DFT results

compound & symmetry & system & method & calculated widest gap near the Fermi level [eV] & calculated gap between filled and empty levels [eV] \\
\hline
orthorhombic Sc₂AlN₃ & Immm & neutral Sc vacancy, 30-atom cell & DFT (PBE) & 1.083 & 0.000 \\